Calculations on a gallium-for-aluminum substitution paired with a vacant aluminum site (GaAl–VAl) in wurtzite AlN (charge 0, spin 3/2, about Cs symmetry, nucleus: Al with 4 N at 1.86 to 1.89 Å, 1.86 Å from the atom with the most spin, mean of 2 alike, the lower in isotropic coupling's size of 2 such) with HSE06 yield a ²⁷Al quadrupolar coupling constant of -2.74 MHz, an asymmetry parameter η of 0.62, a spin density integrated over the atom's Voronoi cell of -0.001 electrons, a s-projected spin magnetization within the atom's PAW sphere of -0.003 electrons, a spin-up minus spin-down p occupation in the atom's PAW sphere of -0.004 electrons and a N_d↑ − N_d↓ in the atom's PAW sphere of 0.004 electrons.
Calculations on interstitial ruthenium (Ru_i) in α-Al2O3 (#167) (charge 0, spin 1, about S6 symmetry, nucleus: Al with 6 O at 1.84 to 2.13 Å and 1 Ru at 2.20 Å, 2.2 Å from the atom with the most spin, mean of 2 alike) with PBEsol on HSE06 geometries (remark: the ground state is unsure) yield a ²⁷Al quadrupolar coupling constant of -10.5 MHz and a spin density integrated over the atom's Voronoi cell of -0.005 electrons.